non-crystalline SiO2 with 4.1 surface OH groups per square nanometer, reaction O-H* + MoO2Cl2 → O-MoO2Cl* + HCl at a full inhibitor layer of bis(dimethylamino)dimethylsilane (bound by SiMe2(NMe2)2 + H* → SiC4H12N* + C2H7N; 2.1 per nm²), less one molecule per cell,, 1.45 nm² cell by HSE06-D3(BJ)//r²SCAN+rVV10 (remark: not checked against measurements; one patch of a glass that a learned potential made; the reference layer relaxed to a lower form; the slab has a lower form) → reaction energy (from the separated reactants to the adsorbed products) -0.07 eV, reaction energy (from the separated reactants to the separated products) 0.20 eV
OH-covered 4H-SiC (0001) face (one OH per topmost silicon atom), N atom (in C8H26N4Zr; bonded to H, 2 C and Zr; donating an H bond to O; one of 2 alike) of reacted Zr(NMe2)4 (turned into C8H26N4Zr (with H2 from the slab, on O)), coverage 1.02 per nm² by r²SCAN+rVV10 (remark: an idealized termination; other products may be lower) → bond length N-H 1.05 Å, bond length N-C 1.47 Å, bond length N-Zr 2.40 Å, hydrogen-bond length from H to its acceptor (donated to O) 1.65 Å, height above the adsorbate-free surface's top heavy atom 2.1 Å
reaction Mo(EtCp)2* + O* → Mo(cyclo[C(CH2CH2)CHCHCHCH])(EtCp)* + OH* on Mo(110) by r²SCAN+rVV10//rev-vdW-DF2 (remark: this method puts whole depositions too far uphill) → reaction energy (each species adsorbed separately) 0.62 eV
Si(100)-2×1 slab with one OH on every dimer atom on one side of the row and one H on every dimer atom on the other, reaction O-H* + MgCp2 → O-Mg(C5H5)* + CpH (first ligand exchange), 1.18 nm² cell by r²SCAN+rVV10 → zero-point correction to the activation barrier (from the adsorbed state) -0.10 eV, zero-point correction to the transition-state energy (relative to the separated reactants) -0.11 eV, zero-point correction to the reaction energy (from the separated reactants to the separated products) 0.00 eV
Fe–Ru pair (neutral atoms, isolated), lowest electronic state found, spin-unrestricted by scalar-relativistic CCSD(T) (remark: unlike r2SCAN's) → net number of unpaired spins (1.5 Å apart) 0.00
amorphous HfO2 film surface carrying 6.7 fluorine atoms per nm², ligand transfer F* + SnCl4 → Cl* + SnFCl3, which hands Cl to a top Hf atom (originally bonded to 5 F and 1 O), 1.19 nm² cell by ωB97M-V//r²SCAN+rVV10 (remark: r2SCAN+rVV10 missed its lab check on barriers; a higher saddle may lie on the way; a lower path may exist; one patch of a glass that a learned potential made; the barrier may be largely the molecule's release from another site; the surface is metastable, as it has a lower form) → activation barrier (from the adsorbed state) 0.74 eV, transition-state energy (relative to the separated reactants) -0.44 eV, reverse barrier (from the adsorbed products) 0.21 eV, overall barrier (largest rise from any state to a later one, desorption included) 1.75 eV
amorphous InGaZnO4 of low density (4.75 g/cm³), 13 O atoms (those within 4 Å of the defect) at an O vacancy (charge 0; the missing O was bonded to 2 In, 1 Ga and 1 Zn; nearest metals Zn at 1.8 Å, Ga at 1.9 Å, In at 2.6 Å, In at 2.6 Å and Ga at 3.3 Å) by r²SCAN (remark: not checked against measurements; a learned potential made the glass) → mean initial-state O 1s binding-energy shift (relative to the same atoms without the defect) 0.08 eV
β-silicon nitride (space group P6_3/m, no. 176), O–C defect pair (ON–CN), in its lowest form at each charge by r²SCAN (remark: the pair may not be bound; its two charges lie on unlike sites or axes; one charge would lose its carrier to a band; not checked against measurements) → transition level above valence band (+2/+1) -0.20 eV, pressure coefficient of the transition level's height above the valence band (+2/+1) 11 meV/GPa, pressure coefficient of the transition level's depth below the conduction band (+2/+1) 3 meV/GPa